Calculated properties

ruthenium [P6_3/mmc, hexagonal], substitutional Al-Ti pair (both on Ru sites), 96-site supercell, pair separation 2.77 Å, lattice-site separation 2.65 Å, 4 common host neighbors; RPBE on rescaled r2SCAN geometries (remark: the same calculation in r2SCAN missed its lab check on indium's pairs in Cu and Ag; may not be converged with the k-mesh); binding energy (positive if they attract) -0.033 eV